Simulation summary

| crystal | space group | theory | remark | result |
|---|---|---|---|---|
| TiNbSi | No. 62 | DFT (r2SCAN) | - | Ti 3d PDOS at EF (states/eV/Ti atom) 0.91; Nb 4d PDOS at EF (states/eV/Nb atom) 0.67; Si 3p PDOS at EF (states/eV/Si atom) 0.17 |
| C15H10ClNO4S | No. 2 | r2SCAN+rVV10 | - | electron effective mass m* 2.40 m0 |
| Ru2ZnSi | Fm-3m | DFT (r2SCAN) | - | ⟨q_Bader⟩(Ru) -0.55 e; ⟨q_Bader⟩(Zn) 0.49 e; ⟨q_Bader⟩(Si) 0.61 e |
| La3InTe2 | No. 71 | r2SCAN+rVV10 | metallic, and in good metals electrons carry most of the heat | K/μ 1.98; vl 3.76 km/s; transverse sound velocity 2.07 km/s; average elastic wave velocity vm 2.30 km/s; Debye temperature (ΘD) 211 K; minimum lattice thermal conductivity κ_min 0.42 W/mK |
| Ti2TaPt5 | No. 72 | DFT (r2SCAN) | - | mean imaginary dielectric constant ε₂ due to interband transitions at wavelengths of 800 to 2500 nm 37 |
| Zr2TiO6 | No. 136 | DFT (r2SCAN) | - | ΔE(VB1–VB2) 0.26 eV |
| Ag2AuIn | No. 139 | DFT (r2SCAN) | - | Ag–Ag nearest-neighbor distance 2.89 angstrom; Au–In nearest-neighbor distance 2.89 angstrom |
| Y10PdCd3 | P63/mmc | DFT (r2SCAN) | - | Y–Pd nearest-neighbor distance 2.82 angstrom; Y–Cd nearest-neighbor distance 3.13 angstrom |
| BaNi6Ga12 | No. 166 | DFT (r2SCAN) | - | Vzz(Ba) 3.05 ×10²¹ V/m²; EFG asymmetry parameter η at the Ba site 0.00; abs(CQ) for Ba 17.4 MHz; highest ν_NQR(Ba) 8.69 MHz; Vzz(Ni) -1.08 ×10²¹ V/m²; EFG asymmetry parameter η at the Ni site 0.72 |
| Ni8As | No. 139 | DFT (r2SCAN) | - | unscreened Drude plasma energy 4.46 eV; lowest plasmon excitation energy 17.15 eV; plasmonic figure of merit −ε′/ε″ at 633 nm 0.56; solar absorptivity of the opaque material 30 %; T_lum (film thickness 10 nm) 21 %; width of the energy range where the principal components of Re ε differ in sign 0.00 eV |
| AgIn5S8 | F-43m | DFT (r2SCAN) | - | 4d orbital population per Ag atom (occupied states) 9.8; Ag 4d-band center vs. VBM (occupied states) -2.68 eV; 5s orbital population per In atom (occupied states) 0.9; In 5s-band center vs. VBM (occupied states) -6.13 eV; 5p orbital population per In atom (occupied states) 1.5; 3p orbital population per S atom (occupied states) 4.7 |
| Cs3Ag2Br7 | No. 139 | r2SCAN+rVV10 | - | plasma frequency ωp 2.30 eV; rms band velocity at the Fermi level 6.01 ×10⁵ m/s; figure of merit ρ0λ 56.2 ×10⁻¹⁶ Ω m²; ωp,min 0.24 eV; largest principal value of ωp 2.82 eV; resistivity scaling figure of merit ρλ for the best axis 37.6 ×10⁻¹⁶ Ω m² |
| BaNbAs | No. 129 | r2SCAN+rVV10 | - | CIE 1976 lightness 67; a* -1; colour coordinate b* -6; CIELAB chroma C* 6 |
| Mn2Rh5GeB2 | No. 127 | DFT (r2SCAN) | - | N(EF) 0.19 per eV per atom |
| Ba5As2 | No. 15 | r2SCAN+rVV10 | - | net magnetization 0.28 μ_B/atom |
| C14H13N5O5S | P-1 | r2SCAN+rVV10 | - | ΔE(VB1–VB2) 0.34 eV |
| YAgO2 | No. 194 | DFT (r2SCAN) | - | K/μ 3.79; vl 5.21 km/s; transverse sound velocity 2.30 km/s; average elastic wave velocity vm 2.60 km/s; Debye temperature (ΘD) 304 K; minimum lattice thermal conductivity κ_min 0.84 W/mK |
| MgPt4P6 | No. 15 | DFT (r2SCAN) | - | N(EF) 0.082 per eV per atom |
| SrCm2O4 | No. 63 | DFT (r2SCAN) | - | magnitude of the Cm spin magnetic moment with spin-orbit coupling 6.10 Bohr magnetons |
| K2SrMgBr6 | No. 14 | hybrid DFT (HSE06) | - | calculated electronic band gap 5.62 eV |
| SrZrTe4 | Cmcm | r2SCAN+rVV10 | - | CIE 1976 lightness 70; a* -7; colour coordinate b* 2; CIELAB chroma C* 7 |
| K6MnTe4 | No. 186 | r2SCAN+rVV10 | - | K/μ 2.16; vl 2.99 km/s; transverse sound velocity 1.60 km/s; average elastic wave velocity vm 1.79 km/s; Debye temperature (ΘD) 157 K; minimum lattice thermal conductivity κ_min 0.30 W/mK |
| Sr4CaZn | No. 123 | DFT (r2SCAN) | - | Sr–Zn nearest-neighbor distance 3.40 angstrom; Sr–Sr nearest-neighbor distance 3.70 angstrom; Ca–Ca nearest-neighbor distance 4.03 angstrom |
| SrPd3Al5 | No. 63 | DFT (r2SCAN) | - | optical reflectivity R at 450 nm 41 %; optical reflectivity R at 550 nm 58 %; optical reflectivity R at 633 nm 71 %; optical reflectivity R at 650 nm 72 % |
| SrAlB3O7 | Cmme | DFT (r2SCAN) | - | K/μ 1.46; vl 9.65 km/s; transverse sound velocity 5.78 km/s; average elastic wave velocity vm 6.39 km/s; Debye temperature (ΘD) 921 K; minimum lattice thermal conductivity κ_min 2.8 W/mK |
| C11H15BO3 | P-1 | r2SCAN+rVV10 | - | electron effective mass m* 4.00 m0 |
| Zn2AuInS4 | No. 121 | DFT (r2SCAN) | - | effective hole mass parallel to the ab plane 0.74 m0; hole mass parallel to the c-axis 1.1 m0 |
| Pd5BiSe2 | I4/mmm | r2SCAN+rVV10 | - | 4p orbital population per Se atom (occupied states) 4.3; mean energy of the filled selenium 4p states measured from the Fermi level -3.98 eV |
| Co6O5F7 | No. 1 | hybrid DFT (HSE06) | - | calculated electronic band gap 1.72 eV |
| CsAgGa2Br8 | No. 147 | hybrid DFT (HSE06) | - | calculated minimum vertical gap between the valence and conduction bands 3.85 eV; calculated Eg (with SOC) 3.75 eV |
| TaSe5 | Cmcm | r2SCAN+rVV10 | - | N(EF) 0.24 per eV per atom |
| Ca2MgRh3As4 | No. 115 | DFT (r2SCAN) | - | cell volume per atom 18.8 Å³/atom |